Hg2AsI (R3m), ultrathin sheet, layer count 1 by PET-MAD-S 1.6 (machine-learned potential) (remark: doubtful: it includes the strain energy of another functional's geometry) → formation enthalpy -0.11 eV/atom
ordered In0.4Ga0.4Al0.2P (R3m), (11-20) surface plane, 6.0 Å thick by GGA-PBEsol → surface energy σ 0.82 J/m^2
InTa4Te4Se4 (F-43m) by GGA-PBEsol → mean atomic volume 25.6 Å³ per atom
zincblende gallium(III) arsenide, Se_As, substitution level 1/16 by PET-OMat-S (machine-learned potential) → substitution energy E_sub -0.17 eV